- rosiaite-type PbSb2O6: DFT-r2SCAN rms displacement at 298 K (Pb, c) 0.095 Å, rms displacement at 298 K (Pb, perpendicular to c) 0.103 Å, rms displacement at 298 K (Sb, c) 0.082 Å, rms displacement at 298 K (Sb, perpendicular to c) 0.061 Å, rms displacement at 298 K (O, c) 0.097 Å, rms displacement at 298 K (O, perpendicular to c) 0.087 Å